First-principles data

Compound	Symmetry	System	Theory	Remark	Result
the (120) twin boundary in C54 TiSi2	-	with a the shortest axis and c the longest	r²SCAN	not checked against measurements; a lower structure may exist	excess energy of the grain boundary per unit area 1.211 J m-2; interfacial excess volume per unit area 0.19 Å
InGaZnO₄	P2/m	silicon–magnesium defect pair (Si_Ga–Mg_Zn), Ga and Zn ordered in rows, charge +1, C1 symmetry, atom: the defect's Si, with 4 O as neighbours	r²SCAN	-	maximum eigenvalue of the atom's 3×3 on-site Hessian block (all other atoms frozen) 45.1 eV/Å²; self-force constant along the middle principal axis with the rest of the lattice frozen 41.5 eV/Å²; lowest eigenvalue of the single-atom Hessian (all other atoms frozen) 28.6 eV/Å²
fluorinated bixbyite In₂O₃(111), F areal density 3.4 × 10¹⁴ cm⁻²	-	reaction In* + F* + C2H6(g) → In(C2H5)* + HF(g) at a top In atom (originally bonded to 3 O and 3 F), 1.78 nm² supercell	HSE06-D3(BJ)//r²SCAN+rVV10	not checked against measurements; a state may be metastable	reaction energy for uptake of the ligand 1.85 eV
Si	Fd3̄m	rhodium impurity on a silicon site at a pure-edge Lomer dislocation, Burgers vector 1/2⟨110⟩, line along ⟨110⟩, glide plane (001), core structure: 5/7 ring, one defect per 15.4 Å of line	r²SCAN	the crystal between the cell's cores is strongly sheared	distance between rhodium and its closest atom in the bulk, charge +1 2.33 Å; Lowdin charge of Rh, bulk defect in charge state +1 0.17 e
3R-stacked bilayer MoSe₂ (AbA BcB)	-	out-of-plane pressure of 4 GPa, stacking labeled bottom to top, anions in uppercase	optB86b-vdW	not checked against measurements	electrostatic potential difference (vacuum above minus vacuum below) -95.9 mV; interlayer C-mode frequency (rigid-layer approximation) 27.6 cm^-1; interlayer breathing mode frequency in the rigid-layer approximation 47.4 cm^-1; splitting between the two highest valence bands at K 110 meV; average electrostatic potential at the top-layer atoms relative to the bottom-layer atoms -90.9 mV
W(110) (clean surface)	-	tetrakis(dimethylamido)hafnium adsorbed on a full inhibitor layer of iodoethane (bound by EtI → C2H4* + I* + ½ H2; 2.7 per nm²), less one molecule per cell,, surface cell area 1.48 nm²	optB88-vdW//r²SCAN+rVV10	not checked against measurements; the reference layer relaxed to a lower form	molecular ΔE_ads (negative for binding) -1.11 eV
Si at the Rh(111)/TiN(111) coincidence interface with N-terminated TiN	-	most energetically favourable site, 1 impurity atom per 1.00 nm², cell matching 16:13, misorientation 13.9°, strain on TiN -0.4%/-0.4%	r²SCAN	an idealized interface, with no sites tried inside the TiN	shortest Si–Rh interatomic distance involving the solute 2.58 Å; net Bader charge of the Si solute 0.73 e; Voronoi atomic volume of segregated Si 13.2 Å3
Ba–Os pair (neutral atoms, isolated)	-	most stable electronic state found, E = 0 for the dissociated atoms	scalar-relativistic Hartree-Fock	not checked against measurements	pair interaction energy at an interatomic distance of 0.9 Å 533.4 eV; pair interaction energy at an interatomic distance of 1 Å 337.5 eV; pair interaction energy at an interatomic distance of 1.1 Å 214.3 eV
amorphous Ta₂O₅ with 4.7 OH/nm²	-	reaction RuCpEt(CO)2 → Ru(C5H5)Et(CO)* + CO (RuCpEt(CO)2 = dicarbonyl(cyclopentadienyl)(ethyl)ruthenium), surface cell area 1.27 nm²	optB88-vdW//r²SCAN+rVV10	r2SCAN+rVV10 missed its lab check on barriers; one patch of a glass that a learned potential made; the saddle may be that of another motion; the slab has a lower form	ETS − EIS, with the adsorbed state as initial state (IS) 2.17 eV; apparent barrier (transition state vs. separated reactants) 0.86 eV
surface dissociation step CHCCHCC* + * → CCCHCC* + H* on Al/Ni-terminated NiAl(110)	-	-	r²SCAN+rVV10//rev-vdW-DF2	not checked against measurements	energy of reaction with all species adsorbed separately 0.07 eV
reaction GaH₃(CO)(g) + e⁻ → GaH₃(g) + CO⁺(g) + 2e⁻	-	-	B2GP-PLYP-D3(BJ)//ωB97X-D3(BJ)	not checked against measurements	thermochemical threshold at 0 K 14.34 eV
ligand substitution in aqueous medium ([Hf(OH)₄(H₂O)₂] + C₂H₆O₂ ⇄ [Hf(C₂H₅O₂)(OH)₃(H₂O)] + 2 H₂O)	-	ligand, in any protonation state: ethylene glycol	ωB97M-V/C-PCM//B3LYP-D4 with no outer waters	not checked against measurements, and ωB97M-V/SMD's mean absolute error on binding constants is 8.1 log units	decimal logarithm of the equilibrium constant K at 25 °C 1.2
4H-SiC	-	silicon-site erbium, 2a site, CN = 4 (C), d_avg = 1.88 Å	r²SCAN with HSE06 band edges	this method missed its lab check	upper limit of the stable charge-state range 1 e; minimum stable charge q_min -1 e
Cu(111) (clean surface)	-	bis(cyclopentadienyl)ruthenium adsorbed on a full inhibitor layer of acetylacetone (enol) (bound by Hacac → C5H7O2* + ½ H2; 2.7 per nm²), surface cell area 1.48 nm²	transition-state theory on optB88-vdW//r²SCAN+rVV10	not checked against measurements; the inhibitors move aside, over an unknown barrier; with estimated vibrations	Arrhenius Ea for molecular desorption at 250 °C 0.55 eV; decadic logarithm of the molecular desorption rate constant in s⁻¹ at 150 °C 9.7; decadic logarithm of the molecular desorption rate constant in s⁻¹ at 250 °C 11.0; decadic logarithm of the molecular desorption rate constant in s⁻¹ at 350 °C 11.8
Σ3 [11̄0] symmetric tilt GB with (112) boundary plane in fcc Au	-	-	PBEsol	the same calculation in r2SCAN missed its lab check; sensitive to the k-points	excess energy of the grain boundary per unit area 0.302 J m-2
an isolated pair of neutral Xe and Os atoms	-	lowest electronic state found, head-on collision, by centre-of-mass energy	scalar-relativistic CCSD(T)	not checked against measurements	distance of closest approach r0 at E = 300 eV 1.024 Å; distance of closest approach r0 at E = 1000 eV 0.765 Å; distance of closest approach r0 at E = 3000 eV 0.563 Å
amorphous SiO₂ with 4.1 OH groups/nm²	-	surface O atom (bonded to H and Si, and to Al of the adsorbate; donating an H bond to O; 0.1 Å below the adsorbate-free surface's top heavy atom) beside intact adsorbed AlMe3, adsorbed at a surface density of 0.69 × 10¹⁴ per cm²	r²SCAN+rVV10	one small patch, and a learned potential made the glass; the surface is metastable, as it has a lower form; at best metastable, as a reacted form is lower	length of the O–H bond 1.01 Å; length of the O–Si bond 1.63 Å; substrate–adsorbate bond distance d(O–Al) 1.99 Å; H-bond distance between its own H and the accepting O atom 1.55 Å
gas-phase dissociative electron attachment e⁻ + PhOMe → C7H7O (SMILES [CH2]Oc1ccccc1) + H⁻	-	parent molecule: anisole	CCSD(T)//ωB97X-D3(BJ)	not checked against measurements	thermochemical threshold at 0 K 3.42 eV
TiN(100) slab, initially bare, with H surface coverage of 22.4 atoms per square nanometre	-	removal of one surface atom as NH3(g), 0.71 nm² supercell	rev-vdW-DF2//r²SCAN+rVV10	not checked against measurements; a rebuilt layer, which a real surface needn't reach; an upper bound	E_removal (easiest site found, any ligands from the surface) 1.08 eV
wurtzite-structure Ga₀.₇₅Sc₀.₂₅N with 2.08% of its cation sites occupied by Y	-	fully relaxed Ga₃₅Sc₁₂YN₄₈ supercell, one special quasi-random structure	LDA	the same calculation in r2SCAN+rVV10 missed its lab check	εxx^∞ (x ⊥ c) 6.11; ε∞ parallel to c 6.27
Ir	Fm3̄m	Os_Ir at the (111) CTB	r²SCAN	not checked against measurements	E_seg at the site nearest the fault plane, negative for binding -0.040 eV
Rh(211) with an adlayer of F atoms	-	supercell area of 1.07 nm²	RPBE//rev-vdW-DF2	-	average formation energy per adsorbate at a coverage of 16.9 nm⁻², relative to gas-phase F₂ -1.90 eV
TaB₂	P6/mmm	vacancy-mediated aluminum diffusion, on the Ta sublattice, in a pair with one Ta vacancy	PBEsol on r²SCAN geometries	the same calculation in r2SCAN missed its lab check	diffusion activation energy at constant vacancy concentration 5.46 eV
clean RuAl(110) surface	-	Pt atom (bonded to 3 C, and to 2 Al and 2 Ru of the surface) of intact adsorbed Pt(MeCp)Me3, adsorbed at a surface density of 1.00 × 10¹⁴ per cm²	PBEsol ΔSCF on r²SCAN+rVV10 geometries	not checked against measurements; partly dissociated, with a bond stretched by over 18%; at best metastable, as a reacted form is lower; less sure for a transition metal in a compound	core-level Pt 4f7/2 binding-energy shift (relative to Pt bonded to 8 C in gaseous Pt(MeCp)Me3, after adding the adsorbate-free surface's work function) -1.91 eV